Calculated properties

compound; space group; method; result
CoInCm2O6; P21/c; hybrid DFT (HSE06); calculated minimum direct energy gap 3.61 eV
K2 Se3 Si1; No. 12; r²SCAN+rVV10; calculated minimum direct energy gap 2.33 eV
Li7 Nb1 O6; No. 146; hybrid DFT (HSE06); calculated minimum direct energy gap 5.61 eV
Ge3 S4 Te2; No. 43; HSEsol; "calculated minimum direct energy gap 2.40 eV; calculated band gap with SOC 2.33 eV; mass per unit volume 3.30 g/cc; decomposition energy (negative if stable) 33 meV/atom"